Calculated properties

compound  symmetry  case  functional  result
CdIn2SiAs4(102) surface  I-42m, #121  As-terminated, with CdIn2SiAs2 beneath, from the bulk band edges  r2SCAN+rVV10  electron affinity 4.59 eV
antifluorite magnesium silicide  -  interstitial lithium  hybrid DFT (HSE06)  transition level above valence band (+1/0) 0.56 eV; transition level below conduction band (+1/0) 0.00 eV
bismuth trioxide (Bi2O3)  P-42_1c, #114  (100) surface plane, O-terminated, with Bi and O beneath  DFT (r2SCAN)  surface energy 0.40 J/m2
beta-strontium orthosilicate  P2_1/c, #14  substitutional chlorine on the oxygen site, on the 4e position, fractional coordinates 0.29, 0.0, 0.57  r2SCAN with HSE06 band edges  unpaired electrons (charge +1) 0.00; unpaired electrons (charge 0) 1; unpaired electrons (charge -1) 0.00